Computed values

Within r2SCAN, Mo_{i} migration in hafnium diboride [P6/mmm, no. 191] (remark: not checked against measurements) is found to have an energy cost of the true interstitial over the most stable form, where it replaces a host atom on its site of 1.12 eV.